Crystal, System, Functional, Remark, Result
a Si vacancy with added H near the interface of amorphous SiO2 on amorphous InGaZnO4, 1.8 Å into the amorphous SiO2 from interface 1, HSE06, one site in one model; the passivant doesn't stay bonded at the defect; the defect moves or rebonds away from this site; includes a wider rearrangement of the stack; an unsure charge correction; this method missed its lab check, transition level above valence band of amorphous InGaZnO4 (-1/-3) 2.13 eV
N on O's site with added H near the interface of amorphous Al2O3 on amorphous InGaZnO4, 2.5 Å into the amorphous InGaZnO4 from interface 1, HSE06, one site in one model; a metastable level; the glass itself may hold the carrier; the passivant doesn't stay bonded at the defect; includes a wider rearrangement of the stack; an unsure charge correction; this method missed its lab check, transition level above valence band of amorphous InGaZnO4 (+6/+5) 2.04 eV